Computed values

* o-ZrO2 (Pca2₁, polar), (001) film at -2% biaxial strain: r2SCAN+rVV10 effective coordination number of Zr 6.8, mean bond length of Zr 2.131 Å, effective coordination number of O 3.4, mean bond length of O 2.129 Å